* dissociation of adsorbed SiN(CH$_{3}$)$_{2}$ into adsorbed N(CH$_{3}$)$_{2}$ and Si on Mo(110): rev-vdW-DF2 (remark: not checked against measurements) energy of reaction with all species adsorbed separately -0.35 eV
* Ru(0001) with 1 ML of H in fcc hollow sites, reaction aniline → C6H6N* + H* (by C-H scission), 1.01 nm² supercell: rev-vdW-DF2//r2SCAN+rVV10 (remark: not checked against measurements) E(adsorbed products) − E(separated reactants), with the surface annealed 1.28 eV